When the Cu (100) [Fm-3m]/HfO<sub>2</sub> (001) [P4<sub>2</sub>/nmc] interface is calculated with r2SCAN+rVV10 with HSE06 band edges (remark: this method failed a lab check: a barrier's change between two metals on one substrate), the E<sub>c</sub> − E<sub>F</sub> at the interface is 1.55 eV and the E<sub>F</sub> − E<sub>v</sub> at the interface is 4.76 eV.

We ran r2SCAN+rVV10 with HSE06 band edges on the AlTi<sub>4</sub>N<sub>3</sub> (0001) [P6<sub>3</sub>/mmc]/Ge<sub>2</sub>Sb<sub>2</sub>Te<sub>5</sub> (0001) [P-3m1] interface (remark: this method failed a lab check: a barrier's change between two metals on one substrate) and found that its E<sub>c</sub> − E<sub>F</sub> at the interface is -0.148 eV and its E<sub>F</sub> − E<sub>v</sub> at the interface is 0.481 eV.